Calculated properties

At the r2SCAN+rVV10 level, ZrSc2KO2N2 (R-3m, rhombohedral) shows a width of the transparency window above the lowest plasmon of 0.05 eV, a hyperbolic window width ΔE of 1.19 eV, a metric chroma (C*) of 36, a L* of 63, a red–green coordinate a* of -1 and a b* (yellowness/blueness) of 36.
At the r2SCAN level, Ti6Ge2N9 (R-3m) shows a width of the transparency window above the lowest plasmon of 0.00 eV, a hyperbolic window width ΔE of 0.20 eV, a metric chroma (C*) of 31, a L* of 48, a red–green coordinate a* of 31 and a b* (yellowness/blueness) of -1.
According to r2SCAN, Hf2MgN3 (Immm, orthorhombic) has a width of the transparency window above the lowest plasmon of 0.40 eV, a hyperbolic window width ΔE of 0.80 eV, a metric chroma (C*) of 34, a L* of 61, a red–green coordinate a* of 10 and a b* (yellowness/blueness) of 32.
At the r2SCAN level, Cu3LiS8 (R-3, rhombohedral) shows a width of the transparency window above the lowest plasmon of 0.00 eV, a hyperbolic window width ΔE of 0.00 eV, a metric chroma (C*) of 28, a L* of 38, a red–green coordinate a* of 18 and a b* (yellowness/blueness) of -22.
According to r2SCAN, Ti7AlN8 (P4/mmm, tetragonal) has a width of the transparency window above the lowest plasmon of 0.00 eV, a hyperbolic window width ΔE of 0.00 eV, a metric chroma (C*) of 57, a L* of 83, a red–green coordinate a* of 3 and a b* (yellowness/blueness) of 57.
According to r2SCAN, Ac2OTe4 (Amm2, orthorhombic) has a width of the transparency window above the lowest plasmon of 0.00 eV, a hyperbolic window width ΔE of 2.23 eV, a metric chroma (C*) of 46, a L* of 81, a red–green coordinate a* of -7 and a b* (yellowness/blueness) of 45.
According to r2SCAN+rVV10, SnCu2Mg2Ge (P-4m2, tetragonal) has a width of the transparency window above the lowest plasmon of 0.00 eV, a hyperbolic window width ΔE of 0.00 eV, a metric chroma (C*) of 56, a L* of 57, a red–green coordinate a* of 53 and a b* (yellowness/blueness) of -17.
At the r2SCAN level, TiZr2Lu5N8 (R-3m, rhombohedral) shows a width of the transparency window above the lowest plasmon of 0.00 eV, a hyperbolic window width ΔE of 0.00 eV, a metric chroma (C*) of 12, a L* of 49, a red–green coordinate a* of 12 and a b* (yellowness/blueness) of 1.
At the r2SCAN+rVV10 level, MgZr2N3 (Immm) shows a width of the transparency window above the lowest plasmon of 0.65 eV, a hyperbolic window width ΔE of 0.73 eV, a metric chroma (C*) of 26, a L* of 52, a red–green coordinate a* of 26 and a b* (yellowness/blueness) of 6.
According to r2SCAN, Cu7S3Cl4 (P3m1, trigonal) has a width of the transparency window above the lowest plasmon of 0.48 eV, a hyperbolic window width ΔE of 0.01 eV, a metric chroma (C*) of 2, a L* of 30, a red–green coordinate a* of 0.00 and a b* (yellowness/blueness) of -1.
At the r2SCAN level, Cr3KS3 (Fmmm, orthorhombic) shows a width of the transparency window above the lowest plasmon of 0.16 eV, a hyperbolic window width ΔE of 0.37 eV, a metric chroma (C*) of 1, a L* of 53, a red–green coordinate a* of -1 and a b* (yellowness/blueness) of -1.
At the r2SCAN+rVV10 level, GeTeS2 (Pbcm, orthorhombic) shows a width of the transparency window above the lowest plasmon of 0.32 eV, a hyperbolic window width ΔE of 2.04 eV, a metric chroma (C*) of 22, a L* of 61, a red–green coordinate a* of 1 and a b* (yellowness/blueness) of 22.
At the r2SCAN level, W3KS3 (P63/m, hexagonal) shows a width of the transparency window above the lowest plasmon of 1.39 eV, a hyperbolic window width ΔE of 0.61 eV, a metric chroma (C*) of 7, a L* of 63, a red–green coordinate a* of 2 and a b* (yellowness/blueness) of -7.
At the r2SCAN level, Hf6Sc8ZnN15 (R3m, rhombohedral) shows a width of the transparency window above the lowest plasmon of 0.67 eV, a hyperbolic window width ΔE of 0.00 eV, a metric chroma (C*) of 59, a L* of 44, a red–green coordinate a* of 58 and a b* (yellowness/blueness) of -1.
According to r2SCAN, Bi8Ba7O24 (P-4m2, tetragonal) has a width of the transparency window above the lowest plasmon of 0.52 eV, a hyperbolic window width ΔE of 0.00 eV, a metric chroma (C*) of 17, a L* of 36, a red–green coordinate a* of -9 and a b* (yellowness/blueness) of -15.
At the r2SCAN level, CaY3Te4 (Pm-3m) shows a width of the transparency window above the lowest plasmon of 0.00 eV, a hyperbolic window width ΔE of 0.00 eV, a metric chroma (C*) of 40, a L* of 38, a red–green coordinate a* of 37 and a b* (yellowness/blueness) of -15.